crystal, symmetry, system, theory, remark, result, expt.
FrKNaP, P-3m1, -, PET-MAD-S 1.6 (machine-learned potential), -, stiffness matrix element C11 29.53 GPa; stiffness matrix element C12 6.24 GPa; stiffness matrix element C13 -2.02 GPa; stiffness matrix element C33 9.97 GPa; stiffness matrix element C44 -27.09 GPa, -
K2O4Te, "I4/mmm, no. 139", -, SevenNet-0 (machine-learned potential), -, formation enthalpy -1.43 eV per atom, -
AlHf2NbO8, "I-4m2, no. 119", -, DFT (PBEsol), -, harmonic mean of the directional hole effective masses 2.126 m_e, -
AsAuZn, "P4/nmm, no. 129", -, DFT (r2SCAN), -, volume 19.4 Å³ per atom, -
Ni3Sb4, "C2/m, no. 12", under 7.5 GPa pressure, DFT (PBEsol), -, volume 17.2 Å³ per atom, -
Cl6GeSr, "R-3m, no. 166", -, r2SCANh, -, calculated Eg (direct) 2.920 eV, -
Ir5Sn2, P4/mmm, -, MACE-MPA-0 (machine-learned potential), -, incompressibility 187 GPa, -
Cd2HgO3, "Imm2, no. 44", -, MACE-MPA-0 (machine-learned potential), without LO-TO splitting, top zone-centre optical mode 427 1/cm, -
Te, "Pm-3m, no. 221", under 3 GPa pressure, DFT (r2SCAN), -, calculated Eg 0.00 eV, "Te (trigonal) at ambient pressure: band gap 0.33 eV (300 K, direct)"
NbSe4Y, "C2/c, no. 15", "(100) plane strained biaxially by +2.25%, remaining dimensions unchanged", MACE-MPA-0 (machine-learned potential), -, elastic strain energy 8.380 meV atom⁻¹; mean biaxial stress (tension positive) 2.270 GPa, -
InGaCl6, C2, on the lattice of InAlCl6, r2SCAN+D3(BJ), -, G_VRH 11.11 GPa; Young's modulus (Voigt–Reuss–Hill average) 28.40 GPa; Hill-averaged Poisson ratio 0.278, -
Ca4ClSbSe2, "I4/mmm, no. 139", cell parameters taken from Ca4AsSe2Cl, MACE-MPA-0 (machine-learned potential), -, stiffness matrix element C44 21.44 GPa; Hill-averaged Poisson ratio 0.251; polycrystalline longitudinal sound velocity 5.020 km s⁻¹; transverse sound velocity vt of the polycrystalline aggregate 2.893 km s⁻¹; θD from the mean sound velocity 320.4 K, -